DFT results

Q: What does revTPSS give for Sn2MgSe3 (P4/nmm) (remark: doubtful: it includes the strain energy of another functional's geometry)?
A: The ΔH_f is -0.56 eV/atom.

Q: What does PBE+D4 give for Sb2SSeI2 (Pmn21, no. 31) (remark: doubtful: it includes the strain energy of another functional's geometry)?
A: The ΔH_f is -0.51 eV/atom.

Q: What does PET-OMAD-S (machine-learned potential) give for Pt3SSe5 (P3m1) (remark: doubtful: it includes the strain energy of another functional's geometry)?
A: The ΔH_f is -0.40 eV/atom.

Task: estimate the DFT-PBEsol result for HfMoN2 (P4/mmm).
Answer: ΔH_f -1.12 eV/atom

Q: What does SevenNet-l3i5 (machine-learned potential) give for the Al-Ta compound Al2Ta (P6/mmm, no. 191)?
A: The ΔH_f is -0.28 eV/atom.

Q: What does MACE-MPA-0 (machine-learned potential) give for CdTiSi2O7 (C2)?
A: The ΔH_f is -2.70 eV/atom.

Task: estimate the PW91 result for Fe4BiP (iron bismuth phosphide) (P4mm, no. 99) (remark: doubtful: it includes the strain energy of another functional's geometry).
Answer: ΔH_f 0.15 eV/atom

Task: estimate the SCAN result for BiAu2AsO8 (C2, no. 5) (remark: doubtful: it includes the strain energy of another functional's geometry).
Answer: ΔH_f -0.61 eV/atom